Calculated properties

| Crystal | Symmetry | Case | Method | Remark | Result |
|---|---|---|---|---|---|
| non-polar orthorhombic (Pbcn) HfO2 with N on 3.12% of the anion sites and compensating vacancies on 1.56% of the O sites | - | Hf32O61N2 supercell in its lowest-energy orientation, clamped to the -2% biaxially strained (001) plane of the polar phase | HSE06 on r2SCAN+rVV10 geometries | not checked against measurements | computed band gap (counting any defect levels) 4.55 eV |
| Al/Ru-terminated RuAl(110): AlH2(N(CH3)2)* -> AlH(N(CH3)2)* + H* | - | - | harmonic transition-state theory on r2SCAN+rVV10//rev-vdW-DF2 | the same calculation in rev-vdW-DF2 missed its lab check on barriers; the slab's lower magnetic state isn't used | lg(k_fwd/s⁻¹) at 200 °C 12.7; lg(k_fwd/s⁻¹) at 300 °C 12.8; lg(k_fwd/s⁻¹) at 400 °C 12.9; log10 of the reactive sticking coefficient at 300 °C 0.0 |
| a-Si2N2O (1.7 NH2 nm⁻², 3.4 OH nm⁻², 3.4 NH nm⁻²) | - | etch step (*NH)2(*O)SiF + H2O(g) → (*NH)2SiF(OH) + *OH (H2O breaking the Si-O back bond), on the Si atom starting with Si–F (1.59 Å), Si–O (1.64 Å) and Si–N (1.69, 1.71 Å) bonds, rupture of the 1.64 Å bond, 1.18 nm² per cell | rev-vdW-DF2//r2SCAN+rVV10 | r2SCAN+rVV10 missed its lab check on barriers; a lower path may exist; its edge-sharing tetrahedra may be unusually reactive; one patch of a glass that a learned potential made; one site of one small amorphous model; the surface is metastable, as it has a lower form | barrier height ΔE‡ above the adsorbed pre-reaction complex 1.80 eV; TS energy relative to isolated reactants 1.31 eV; reverse barrier 1.83 eV |
| Al3Ti | I4/mmm | added Ti atom, having taken the site of one Al, which it pushed off, D022 structure | RPBE + defect scattering theory | not checked against measurements; a host atom left its site as it relaxed | isotropic average of the dilute-limit defect resistivity per at.% 33.9 μΩ cm per at.% |
| HfN | Fm-3m | I trapped at a vacancy of N, I next to 6 Hf and 12 N, including the vacancy's formation, I taken from HI with release of H2, removed N referred to the pure element | PBEsol on rescaled r2SCAN geometries | not checked against measurements; the small cell strains the trapped impurity, raising its energy | solution energy without ZPE correction 11.19 eV; solution energy with zero-point vibrational energy (ZPVE) evaluated at the r2SCAN level 11.22 eV |
| adatom-reconstructed clean Si(111)-2×2 | - | reaction B(CH3)3(g) → B(CH3)2* + CH3* (dissociative adsorption; B(CH3)2 goes to the Si rest atom and CH3 to the Si adatom) at an adatom and the nearest rest atom (bare Si and bare Si), surface cell area 1.54 nm² | rev-vdW-DF2//r2SCAN+rVV10 | not checked against measurements | binding energy before reaction (negative if bound) -0.67 eV; reaction energy ΔE, separated reactants → product -1.54 eV |
| gaseous Bi(SiH3)2 | - | name: bis(silyl)bismuth | G0W0@ωB97X-D3(BJ)//ωB97X-D3(BJ) | not checked against measurements | IE of occupied level 7, numbered from the top with degenerate levels merged 12.8 eV; IE of occupied level 8, numbered from the top with degenerate levels merged 16.4 eV; IE of occupied level 9, numbered from the top with degenerate levels merged 16.8 eV; IE of occupied level 10, numbered from the top with degenerate levels merged 17.6 eV; IE of occupied level 11, numbered from the top with degenerate levels merged 18.9 eV; IE of occupied level 12, numbered from the top with degenerate levels merged 19.4 eV |
| gas-phase dissociative electron attachment e⁻ + Fe(CO)3(py) → Fe(CO)2(py)⁻ + CO | - | py: pyridine | r2SCAN-D4//ωB97X-D3(BJ) | not checked against measurements; a ground state's spin is unsure | thermochemical reaction threshold ΔE(0 K) 0.63 eV |